Simulation summary

Formula	Space group	Functional	Result
CsIF₂	P6₃/mmc	DFT (r2SCAN)	hole effective mass (harmonic mean over directions) 2.120 m_0
Li₂RhO₂F	P-3m1	hybrid DFT (HSE06)	heat of formation -1.95 eV per atom